ordered Sr<sub>0.5</sub>Ca<sub>0.5</sub>GeO<sub>3</sub> [#51], superlattice with 2/2 periodicity; rigid-ion Morse (force field); arithmetic mean of the Voigt and Reuss shear moduli 116.0 GPa; Young's modulus E in the Hill approximation 293.3 GPa; VRH Poisson's ratio 0.264; longitudinal wave speed c<sub>L</sub> in a polycrystal 8.013 km s⁻¹; transverse elastic wave velocity in the polycrystal 4.536 km s⁻¹; Debye temperature derived from elastic moduli 678.0 K